{"compound": "HfSc2Pt2Ag3", "space_group": "Amm2", "system": "under 5 GPa", "method": "r²SCAN", "theoretical band gap [eV]": 0.00}
{"compound": "La2GaAl2Sb", "space_group": "P-6m2", "method": "r²SCAN", "theoretical band gap [eV]": 0.00}
{"compound": "FeNiF6", "space_group": "R-3", "method": "HSE06", "remark": "doubtful: the run may have ended in a false, metastable or unconverged electronic or spin state", "theoretical band gap [eV]": 0.00}
{"compound": "InAl2N2As", "space_group": "P3m1", "system": "in the InAl2N2P lattice", "method": "HSE06", "theoretical band gap [eV]": 0.00}